[r2SCAN] ScInAlN3 (P-3m1, no. 164): formation enthalpy = -1.1 eV/atom
[PBEsol] Lu2NbBiO8 (C2, no. 5): formation enthalpy = -2.6 eV/atom
[LDA] Rb2NbF4 (I4/mmm, no. 139): formation enthalpy = -2.5 eV/atom
[r2SCAN] IrCu2 (C2/m, no. 12): formation enthalpy = 0.2 eV/atom
[PBEsol] Ga2AlSbAs2 (Cm, no. 8): formation enthalpy = -0.3 eV/atom
[PBEsol] Li3AgI4 (I-42m, no. 121): formation enthalpy = -1.1 eV/atom
[BEEF-vdW] RbSrMgIn (F-43m, no. 216): formation enthalpy = 0.1 eV/atom
[r²SCAN+rVV10] BaCa2LaIr (P4/mmm, no. 123): formation enthalpy = -0.3 eV/atom
[PET-MAD-S 1.6 (machine-learned potential)] Mg3Zn3S2Se4 (Cm): formation enthalpy = -1.2 eV/atom
[r2SCAN] LuTaO4 (Cmc21, no. 36): formation enthalpy = -3.4 eV/atom
[LAK] AgNi4Zn5 (P4/mmm, no. 123) (remark: doubtful: it includes the strain energy of another functional's geometry): formation enthalpy = -0.1 eV/atom
[r2SCAN] Zr6Al2GaC3 (C2/m, no. 12): formation enthalpy = -0.8 eV/atom
[rev-vdW-DF2] Mg2BC2 (I4/mmm, no. 139): formation enthalpy = 0.1 eV/atom
[PBEsol] Y4O (Pm-3m, no. 221): formation enthalpy = -1.2 eV/atom
[MACE-MPA-0+D3(BJ) (machine-learned potential)] Cd2Hg2Se3S (C2): formation enthalpy = -0.4 eV/atom
[r2SCAN] MoZrSnSe6 (R3, no. 146) (remark: doubtful: it includes the strain energy of another functional's geometry): formation enthalpy = -0.7 eV/atom